TiAl (P4/mmm) (L10 structure, under a constant hydrostatic tension of 2 GPa, in tension along [001], other stresses relaxed, stress and strain counted from the hydrostatic state) was studied in DFT-r2SCAN, where its smallest Christoffel matrix eigenvalue ρv² over all directions at 2.5% tensile strain equals 34.7 GPa.

KTaO3 (Pm-3m, No. 221) (cubic perovskite, uniaxial tensile stress along [110], all other stress components zero) was studied in DFT-r2SCAN (remark: run without spin, though a magnetic state lies lower at the highest stress; past the first instability in r2SCAN), where its smallest Christoffel matrix eigenvalue ρv² over all directions at 1% tensile strain equals 105.6 GPa, its smallest Christoffel matrix eigenvalue ρv² over all directions at 2.5% tensile strain equals 102.8 GPa, its smallest Christoffel matrix eigenvalue ρv² over all directions at 5% tensile strain equals 98.0 GPa, its smallest Christoffel matrix eigenvalue ρv² over all directions at 7.5% tensile strain equals 93.2 GPa, its smallest Christoffel matrix eigenvalue ρv² over all directions at 12.5% tensile strain equals 83.2 GPa and its smallest Christoffel matrix eigenvalue ρv² over all directions at 20% tensile strain equals 37.2 GPa.

Within DFT-r2SCAN, RuO2 (P4_2/mnm, No. 136) (rutile-type, tension parallel to [100] (other stress components fully relaxed)) (remark: run without spin, though a magnetic state lies lower at the highest stress; past the first instability in r2SCAN) is found to have a smallest Christoffel matrix eigenvalue ρv² over all directions at 17.5% tensile strain of 61.4 GPa, a smallest Christoffel matrix eigenvalue ρv² over all directions at 20% tensile strain of 55.7 GPa, a smallest Christoffel matrix eigenvalue ρv² over all directions at 22.5% tensile strain of 51.0 GPa and a smallest Christoffel matrix eigenvalue ρv² over all directions at 25% tensile strain of 38.3 GPa.

Within DFT-r2SCAN, TaAl3 (I4/mmm, No. 139) (D0₂₂, [001] uniaxial compression, all other stress components zero) is found to have a stiffness of the softest long-wavelength acoustic mode at 12% compressive strain of 58.5 GPa.